Compound  Space group  System  Theory  Result
indium gallium phosphide (In<sub>2</sub>GaP<sub>3</sub>)  I-4m2  ε<sub>biax</sub> = -1.5% in the (001) plane  HSE  calculated band gap 1.68 eV
TiSTe  P-3m1  -  rVV10  density of states within about 0.2 eV of the Fermi level 0.551 states/eV per atom